Li2CoTiO4 in C2/m | HSE06 | maximum local spin moment: 2.606 μB
alpha-titanium(III) chloride | r²SCAN+D3(BJ) | maximum local spin moment: 0.866 μB
FeIn2MnO6 in P-6m2 | HSEsol (remark: not the ground state) | maximum local spin moment: 3.957 μB
dinickel trioxide (0001) in R-3c, t_film = 4.4 Å | r2SCAN | maximum local spin moment: 1.429 μB
Ba2O6RuSn in Fm-3m | PBE | maximum local spin moment: 1.482 μB
silicon dioxide in Fddd, neutral missing silicon atom, 36-atom simulation cell | PBEsol (remark: doubtful) | maximum local spin moment: 0.793 μB
Al3Ga2InTe6, substitutional cadmium on the gallium site in a sheet, 1 of 6 replaced | PBE | maximum local spin moment: 0.105 μB
AgAsEu in P63/mmc | LDA | maximum local spin moment: 6.757 μB